ordered Ga₀.₂₅Al₀.₇₅ (Pm-3m, no. 221) / PBEsol, Reuss's bound at 300 K / Reuss-averaged bulk modulus at 300 K (PBEsol) 66 GPa